First-principles data

compound  case  method  remark  activation barrier (from the adsorbed state) [eV]
amorphous HfO2 with 6.7 OH per nm²  reaction [C6H6N]* + MoCl5 → Cl* + [C6H6N]MoCl4 at a full inhibitor layer of aniline (bound by aniline + OH* → C6H6N* + H2O; 4.2 per nm²), 1.19 nm² cell  HSE06-D3(BJ)//r²SCAN+rVV10  not checked against measurements; from a constrained structure, not a true saddle; one patch of a glass that a learned potential made; the adsorbed precursor is ionized, so this holds only at about one per cell  0.74